At the HSE12s level, a Cu$_2$Sc$_2$Zn$_3$(100) slab [#12] (12.5 Å film) (remark: doubtful: it includes the strain energy of another functional's geometry) shows a surface energy per unit area of 1.37 J m-2.
At the r2SCAN+SOC level, a PdPt$_2$Zn$_3$Zr$_3$(10$\bar{1}$0) slab [#189] (6.2 Å film) (remark: doubtful: it includes the strain energy of another functional's geometry) shows a surface energy per unit area of 2.12 J m-2.
According to r2SCAN, a Hf$_4$RuZn$_3$(110) slab [#123] (6.9 Å film) has a surface energy per unit area of 1.95 J m-2.
According to MACE-MPA-0 (machine-learned potential), the (10-10) surface of V4In2CN [P-3m1] (5.2 Å film) has a surface energy per unit area of 1.92 J m-2.
According to r2SCAN, an AuGa$_2$InLa(100) slab [#44] (6.5 Å film) has a surface energy per unit area of 0.99 J m-2.
At the WC level, a S$_3$Sc$_2$(010) slab [#15] (5.4 Å film) (remark: doubtful: it includes the strain energy of another functional's geometry) shows a surface energy per unit area of 0.58 J m-2.
According to AM05, the (010) surface of Cs2K2OsO4 [C2/m] (6.4 Å film) (remark: doubtful: it includes the strain energy of another functional's geometry) has a surface energy per unit area of 0.35 J m-2.
At the PBEsol level, an AsCdSbSn(010) slab [#9] (4.5 Å film) shows a surface energy per unit area of 0.42 J m-2.